TaN (P-6m2), interstitial I, most stable site, I takes a site of N and pushes that atom out, I next to 4 N and 6 Ta, host N displaced off the lattice sites / DFT-r2SCAN / nearest I–N separation 2.29 Å / nearest I–Ta separation 2.42 Å / I–vacancy distance (vacancy on the nearest ideal N site) 0.06 Å